DFT results

With LDA, we obtain for ordered ScAgAl₀.₂₅In₀.₇₅ (Imm2) (remark: doubtful: it includes the strain energy of another functional's geometry) an enthalpy of mixing ΔH_mix from the P6̄m2 end members ScAgIn and ScAgAl of 2.057 meV/atom.